Simulation summary

formula, space group, method, energy of formation [eV/atom]
CaPdZn, P-62m, r²SCAN, -0.6
FeNiCuGe2, Pmma, r²SCAN, -0.1
LaSnOTe2, P4/nmm, r²SCAN+rVV10, -1.7
C14H12N4O3S, P21, r²SCAN+rVV10, -0.1